According to r2SCAN with semicore states, a Zn atom (bonded to 4 O at 1.93 to 2.04 Å) in a-In-Zn-O (cation ratio In:Zn = 1:2) (quenched sample no. 7, free of defects) (remark: such values missed their lab check; a learned potential made the glass) has a zinc-67 quadrupolar coupling C_Q of -18.3 MHz. According to LAK on r2SCAN geometries, a Zn atom (bonded to 4 O; 3.98 Å from the defect) at interstitial H (charge -1; as H on metal; nearest metals Zn at 1.6 Å, Zn at 1.7 Å, Ga at 2.8 Å, Ga at 3.3 Å and Zn at 3.4 Å) in a-Ga-Zn-O (cation ratio Ga:Zn = 1:1) (remark: such values missed their lab check; a learned potential made the glass; usually not the lowest form at this charge; includes a lasting rearrangement of the glass) has a zinc-67 quadrupolar coupling C_Q of 15.0 MHz. According to r²SCAN, a Zn atom (bonded to 4 O; 3.51 Å from the defect) at an O vacancy (charge +2; the missing O was bonded to 4 Zn; nearest metals Zn at 2.1 Å, Zn at 2.6 Å, Zn at 2.7 Å, Zn at 2.8 Å and Zn at 3.4 Å) in amorphous Ga-Zn oxide (Ga:Zn = 1:5) (remark: such values missed their lab check; a learned potential made the glass) has a zinc-67 quadrupolar coupling C_Q of 12.1 MHz and an EFG asymmetry parameter η of 0.77. According to HSE06 on r2SCAN geometries, a Zn atom (bonded to 3 O; to 4 O without the defect; 2.20 Å from the defect) at an O vacancy (charge 0; the missing O was bonded to 1 Ga and 2 Zn; nearest metals Zn at 1.3 Å, Ga at 1.6 Å, Zn at 2.2 Å, Zn at 3.4 Å and Ga at 3.4 Å) in a-Ga-Zn-O (cation ratio Ga:Zn = 1:2) (remark: such values missed their lab check; a learned potential made the glass) has a zinc-67 quadrupolar coupling C_Q of 46.2 MHz. At the LAK on r2SCAN geometries level, a Zn atom (bonded to 4 O at 1.95 to 2.03 Å) (the higher in coupling of 2 such) in a-In-Zn-O (cation ratio In:Zn = 1:5) (quenched sample no. 4, free of defects) (remark: such values missed their lab check; a learned potential made the glass) shows a zinc-67 quadrupolar coupling C_Q of 14.5 MHz.